- cubic lanthanum ruthenium bismuth antimonide La₃₂RuBi₁₅Sb₁₆ (Pm3̄m, no. 221): r2SCAN+rVV10 magnetic moment 0.0 μB per atom
- monoclinic Bi1 Cd1 Cl1 O2 (P2₁/m, no. 11): r2SCAN+D4 bulk modulus 55 GPa
- rhombohedral Ge3 Rh2 Te3 (R3̄, no. 148): r2SCAN+rVV10 volume 22 Å³ per atom
- tetragonal tungsten trioxide (P4₁2₁2, no. 92): r2SCAN+U magnetic moment 0.0 μB per atom
- tetragonal tungsten molybdenum germanide W₂MoGe (P4/nmm, no. 129): r²SCAN formation energy 0.0 eV per atom
- rhombohedral H2 N1 Sc2 (R3̄m, no. 166): vdW-DF-cx density 3.04 g/cm³, energy above competing phases 173 meV/atom, states at Fermi level 0.32 per eV per atom
- Be9Zn3As4Te6 (C222): r²SCAN volume 20 Å³ per atom
- W4Mo (I4/mmm): r²SCAN volume 16 Å³ per atom
- rhombohedral zirconium gallium nitride Zr₃Ga₂N₂ (0001) surface (R3̄m, no. 166), sites: 2: RPA, on RPBE's structures adsorption energy of CO in the RPA -0.03 eV
- tetragonal calcium vanadium oxide CaV₃O₆ (P4₂/nmc, no. 137): r²SCAN volume 10 Å³ per atom
- rhombohedral N4 Nb2 S2 Sc3 (R3̄m, no. 166): r²SCAN bulk modulus 86 GPa
- SrCu2Si2 (I4/mmm), (112) surface: r²SCAN surface energy 1.0 J/m²